Calculated properties

[PET-OMAD-S+D3(BJ) (machine-learned potential)] Ir2Te3 (space group Pbcn, #60): Debye characteristic temperature from elastic data = 274.1 K
[WC] Cd3Mg2S5 (100) surface (space group I-4m2, #119), 4.1 Å film: electron affinity = 3.4 eV